With mBEEF, we obtain for RbMgAgTe2 (I-4m2, tetragonal) (-1% uniaxial strain along [001]) a ΔE vs. the undeformed cell of 0.347 meV atom⁻¹ and a σ_uniaxial (tensile > 0) of -0.305 GPa.
Calculations on BaHfPb2O6 (P4mm) with PBEsol0 (remark: without LO-TO splitting) yield a top zone-centre optical mode of 737 1/cm.
Calculations on TaWN2 (P31m, trigonal) with HSE06 yield a calculated Eg of 0.00 eV.
Calculations on SrHfV2O8 (C2/m) (+0.75% uniaxial strain along [001]) with r2SCAN yield a lowest zone-center optical phonon frequency (negative if imaginary) of 31.79 1/cm, an average ε∞ of 3.594 and an isotropically averaged refractive index n(λ → ∞) of 1.896.
Calculations on In3GaS4 (R3m, rhombohedral) with LDA yield an orientationally averaged effective hole mass (harmonic average) of 0.244 m_0.
With PBEsol+DMFT, we obtain for NbB3 (R-3m, rhombohedral) a largest long-lived d-shell local moment in the paramagnetic state of 0.072 μ_B, a largest instantaneous d-shell magnetic moment of 1.674 μ_B and a quasiparticle mass enhancement factor m*/mb of 1.051.
With PBEsol, we obtain for zinc aluminum selenide (I-42m, tetragonal) (+1% biaxial strain in the (110) plane) a lowest zone-center optical phonon frequency (negative if imaginary) of 85.02 1/cm.
Calculations on Cu2ZnSiSSe3 (Cm, monoclinic) with PBEsol yield an orientationally averaged effective hole mass (harmonic average) of 0.268 m_0, a Hill shear modulus of 31.82 GPa, a Young's modulus (Voigt–Reuss–Hill average) of 84.04 GPa, a Poisson's ratio from the Hill-averaged bulk and shear moduli of 0.320 and a vL (polycrystal) of 4.854 km s⁻¹.